First-principles data

TASK on r2SCAN geometries run on Sc-substituted InGaZnO4 (R3m, 11.1% of the In sublattice, 1.4×10²¹ cm⁻³), crystal with separate Ga and Zn layers, neutral dopants in a periodic supercell, undoped r2SCAN lattice parameters, without SOC (remark: not checked against measurements) finished: energy shift of the top of the valence band on doping, with the cores of the host atoms lined up = 0.001 eV, Bloch spectral weight of the VB edge = 99 %, percentage contribution of scandium to the valence band maximum (VBM) = 0.0 %, doping-induced conduction band edge shift (aligned at the host cores) = 0.129 eV, unfolded weight at the conduction band edge E_c = 98 %, Sc contribution to the conduction band minimum = 0.6 %
r2SCAN on r2SCAN+rVV10 geometries run on hydroxyl-covered monoclinic ZrO2(-111) with a bridging OH density of 4.5 × 10¹⁴ cm⁻², C atom (bonded to 2 H, C and Ga; C-C 1.53 Å, C-Ga 1.98 Å; one of 2 alike) of intact adsorbed GaEt3, θ = 0.75 nm⁻² (remark: a bond of the surface opens) finished: Bader atomic charge q(C) in the electronic ground state = -0.36 e, Bader charge of C with the core hole (hole charge included) = -1.13 e, number of electrons gained by the adsorbate on core-hole formation from Bader analysis, which overestimates the charge transfer = 0.12, spread of initial-state C 1s binding-energy shifts over like sites (maximum minus minimum) = 0.40 eV
HSE06 ΔSCF on r2SCAN+rVV10 geometries run on clean Si(111) 2×2, adatom/rest-atom reconstructed, S atom (bonded to H and C, and to Si of the surface) of intact adsorbed EtSH, θ = 0.65 nm⁻² (remark: not checked against measurements; the real surface's full reconstruction is left out; at best metastable, as a reacted form is lower; less sure, as electrons probably drifted into a level that the hole pulls down) finished: S 2p3/2 CLS (ref. S bonded to H and C in EtSH gas) = 0.27 eV
PBE0-D3(BJ)/SMD//B3LYP-D4 with 12 explicit outer waters run on the aqueous equilibrium [RuO(OH)4] + C2H4O2 ⇌ [RuO2(C2H3O2)(OH)(H2O)] + H2O, ligand, in any protonation state: acetate (remark: not checked against measurements, and ωB97M-V/SMD's mean absolute error on binding constants is 2.5 log units; a structure keeps a stray imaginary mode) finished: common logarithm of the reaction equilibrium constant at 25 °C = 4.7
rev-vdW-DF2 run on zinc-blende ZnS(110), with one H2S for each top Zn, a third of them split into SH and H, band of the scissor of SH2 bonded to Zn (3 modes per cell) at the reacting site before the step S-H* + MoO2Cl2 → S-MoO2Cl* + HCl, 1.2 nm² cell (remark: not checked against measurements) finished: I_IR per cell (E ⊥ surface) = 4.5 km/mol
RPBE on r2SCAN geometries run on SiC (space group F-43m), recoiling C atom, bonded to 4 Si, 184-atom cell at 0 K, kicked along [-0.2 -1 -0.57], 29° from pointing at a bonded neighbour, on a line that passes 0.9 Å from the Si atom 1.6 Å ahead, one trajectory after a recoil of 35.7 eV (remark: not checked against measurements) finished: highest potential energy of any trajectory frame, referenced to the ideal crystal = 25.93 eV
RPBE//rev-vdW-DF2 run on reaction Ir(MeCp)* → Ir(cyclo[C(CH2)CHCHCHCH])* + H* on Ir(100) (remark: this method puts whole depositions too far uphill; an adsorbate's ring lies on the surface, and has nearly left its metal) finished: ΔE_rxn (species adsorbed separately) = 0.29 eV
r2SCAN+rVV10 run on Hf0.5Zr0.5O2 in the polar orthorhombic Pca2_1 structure with Sr replacing 3.12% of the cations and O vacancies on 1.56% (compensating) and 1.56% (uncompensated) of the O sites, fully relaxed, one Zr16Hf15SrO62 SQS, uniform switching through the tetragonal P4_2/nmc structure (remark: this method missed its lab check; real films switch at far lower fields) finished: intrinsic coercive field from the maximum slope of the switching path, forward = 10.0 MV/cm, intrinsic E_c from the steepest slope of the path (backward) = 7.7 MV/cm
r2SCAN+rVV10 run on a bilayer of GaSe-type GaInS2 (S-Ga-In-S from the bottom) on HfSe2 sliding from AbC AbbA to AbC BccB stacking, sites lettered from the bottom, anions in capitals, strained to a common lattice (remark: not checked against measurements; the shear stress is rough) finished: peak interlayer shear stress (out of AbC AbbA stacking) = 394 MPa
LAK on r2SCAN geometries run on amorphous In-Ga-Zn oxide (In:Ga:Zn = 2:1:3), O atom (bonded to 1 In and 3 Ga; to 1 In and 2 Ga without the defect; 3.89 Å from the defect) at an O vacancy (charge 0; the missing O was bonded to 2 In and 1 Zn; nearest metals Zn at 1.3 Å, In at 2.1 Å, In at 2.2 Å, Ga at 2.9 Å and Ga at 3.0 Å) (remark: such values missed their lab check; a learned potential made the glass) finished: ¹⁷O quadrupole coupling constant (C_Q) = 2.66 MHz
harmonic transition-state theory on r2SCAN+rVV10//rev-vdW-DF2 run on reaction Co(EtCp)2* → Co(cyclo[C(CHCH3)CHCHCHCH])(EtCp)* + H* on Si-terminated CoSi2(111) precovered with 5.4 Cl per nm², supercell area of 1.49 nm² (remark: the same calculation in rev-vdW-DF2 missed its lab check on clean surfaces' barriers; may be too fast, as any rise to the separated fragments isn't counted) finished: log10 of the unblocked reaction probability per gas-surface encounter at 300 °C (no blocking by the layer) = 0.0
BEEF-vdW on rev-vdW-DF2 geometries run on clean Ag(111), ordered monolayer of the phosphonic acid C6H6F9O3P (R-PO(OH)2 → RPO3H* + ½ H2, R = 1H,1H,2H,2H-perfluorohexyl), 2.32 molecules/nm², 1 per cell (remark: this kind of calculation missed its lab check; such changes were mostly too negative) finished: overlayer-induced change in work function ΔW = 0.89 eV
r2SCAN+rVV10//rev-vdW-DF2 run on the reaction Ti(N(CH3)2)2Cl2* → Ti(CH3NCH2)(N(CH3)2)Cl2* + H* on Al-terminated Al3Ti(110) precovered with 5.0 C2H5 per nm², 1.4 nm² cell (remark: the same calculation in rev-vdW-DF2 missed its lab check on clean surfaces' barriers; the barrier may be too high, as the path starts above the reactants' lowest state; the program warned about an electronic state; the layer rearranges into a higher form than its reference, and a lower one may exist) finished: reaction barrier measured from the adsorbed reactant = 2.11 eV, transition-state energy relative to the gas-phase reactant = 1.56 eV
RPBE//rev-vdW-DF2 run on TiBr4/C54-TiSi2(111) (Si termination, N(CH3)2 precoverage 3.7 nm⁻²), supercell area of 1.36 nm² (remark: the same calculation in rev-vdW-DF2 missed its lab check on clean surfaces; an adsorbed state may be short-lived; it binds differently on the clean surface) finished: ΔΔE_ads vs. clean surface (positive = weaker binding) = -0.53 eV
DD-PBE0 on HSE06 geometries run on wurtzite GaN (space group P6_3mc, hexagonal), (In_Ga + Mn_Ga) complex, charge -1, spin 5/2, about Cs symmetry, nucleus: Ga with 4 N at 1.90 to 1.96 Å, 3.16 Å from the atom with the most spin, mean of 2 alike finished: nuclear quadrupole coupling constant (NQCC) of gallium-69 = -12.6 MHz, Voronoi atomic spin population ρ = 0.011 electrons
collision-limit rate theory on PBE0-D3(BJ)//ωB97X-D3(BJ) run on exchange reaction TaH(CH3)3Cl(g) + BH3(g) → TaH2(CH3)3(g) + BH2Cl(g) (remark: not checked against measurements; no saddle was found, and the real rate may be far lower; the pair may be trapped as a complex) finished: log10 of the upper-bound bimolecular rate constant in cm³/(molecule·s) at 100 °C (high-pressure limit) = -18.5, log10 of the upper-bound bimolecular rate constant in cm³/(molecule·s) at 200 °C (high-pressure limit) = -16.2, log10 of the upper-bound bimolecular rate constant in cm³/(molecule·s) at 300 °C (high-pressure limit) = -14.8, log10 of the upper-bound bimolecular rate constant in cm³/(molecule·s) at 400 °C (high-pressure limit) = -13.7
r2SCAN-D4/SMD//B3LYP-D4 run on the aqueous cleavage of the Si-Si bond of SiH2(SiH3)-SiH3 (a cluster model of silicon) by water, 6 further explicit waters, in pure water, an alternative to the lowest path found, associative path (remark: this method missed its lab check) finished: Gibbs energy of activation at 25 °C taken as the largest increase from the reactants or any preceding minimum = 118.2 kJ/mol
ωB97M-V/SMD//B3LYP-D4 run on wet-etch step in which aqueous HF2⁻ breaks the Si-Ge bond of the SiGe cluster model SiH2(GeH3)-GeH3, 6 added explicit waters, c(etchant) = 1 mol/L, along the associative path (remark: this method missed its lab check; rough, as its top isn't a saddle; ωB97M-V's barriers for Ge and SiGe are far above those from measured etch rates) finished: gas-phase electronic contribution to the activation free energy at 25 °C = 62.2 kJ/mol, solvation contribution to the Gibbs free energy of activation (implicit solvent, 25 °C) = -11.8 kJ/mol, ΔZPE‡ at 25 °C = -6.7 kJ/mol, thermal enthalpy term in the activation free energy at 25 °C = 5.9 kJ/mol, entropic contribution (−TΔS‡) to the Gibbs free energy of activation at 25 °C = 37.1 kJ/mol
hybrid DFT (HSE06) run on baddeleyite-type HfO2, (C_O + Si_Hf) complex, 4-coordinate O site, mean O–Hf bond length 2.20 Å, spin-only moments 0 μB (charge 0) and 1 μB (charge -1) (remark: it has rearranged away from the named sites; one charge is never the lowest (negative U); a lower electronic state was found; one vibration describes it poorly; such values missed their lab check) finished: Huang–Rhys factor in charge state 0, starting from the geometry of charge state -1 = 40, ħω_eff, charge state q = 0, along the 0/-1 configuration coordinate = 49 meV, ħω_eff, charge state q = -1, along the 0/-1 configuration coordinate = 35 meV
LAK on r2SCAN geometries run on a-In–Ga–Zn–O with cation ratio In:Ga:Zn = 2:1:1, In atom (bonded to 4 O and 1 H; to 5 O without the defect; 1.86 Å from the defect) at an O vacancy holding two H (charge 0; as two H on metals; the missing O was bonded to 1 In, 2 Ga and 1 Zn; nearest metals Ga at 1.7 Å, Zn at 1.8 Å, In at 2.2 Å, Ga at 3.1 Å and In at 3.7 Å) (remark: such values missed their lab check, which had only other elements; a learned potential made the glass) finished: C_Q(¹¹⁵In) = 217 MHz
PW6B95-D3(BJ)//ωB97X-D3(BJ) run on gas-phase oxidative-addition pathway from Pt(CH3)2(CO)2 + Si2H6 to Pt(SiH3)2(CH3)2(CO)2 (remark: the same calculation in ωB97M-V missed its lab check on activation energies) finished: Δ‡H at 298 K (singlet PES, referenced to separated reactants) = 81.6 kJ/mol
ωB97M-V/SMD//B3LYP-D4 run on Ge-O bond breaking by acid hydrolysis (H3O⁺, aqueous) in the GeH(SiH3)2-OH cluster model of SiGe, 3 added explicit waters, c(etchant) = 1 mol/L, along the associative path (remark: this method missed its lab check) finished: G(reactant complex) − G(separated reactants) at 25 °C = 20.4 kJ/mol, ΔG(separated reactants → intermediate adduct) at 25 °C = 21.5 kJ/mol, ΔG‡ of the second TS (Ge–O scission with H transfer, 25 °C) measured from the separated reactants = 23.1 kJ/mol, ΔG_PC relative to isolated reactants (T = 25 °C) = 20.6 kJ/mol
rev-vdW-DF2 with HSE06 band edges run on zinc-blende CdTe (space group F-43m, cubic), Re_Cd, chemical potentials referenced to the elemental phases (remark: not checked against measurements) finished: defect formation enthalpy with the Fermi energy at midgap = 4.17 eV, lowest-formation-energy charge state at midgap = 1 e
LAK on r2SCAN geometries run on a-In–Ga–Zn–O with cation ratio In:Ga:Zn = 2:3:1, O atom (bonded to 1 In and 2 Ga; to 2 In and 2 Ga without the defect; 3.60 Å from the defect) at interstitial H (charge -1; as H on metal; nearest metals In at 1.8 Å, Ga at 1.9 Å, In at 2.5 Å, Zn at 2.6 Å and In at 3.2 Å) (remark: such values missed their lab check; a learned potential made the glass; usually not the lowest form at this charge) finished: ¹⁷O quadrupole coupling constant (C_Q) = 4.71 MHz